First-principles data

Task: estimate the r2SCAN meta-GGA result for Sr$_2$CaZn$_9$ [R-3m].
Answer: resistivity times mean free path along worst axis 17.7 ×10⁻¹⁶ Ω m²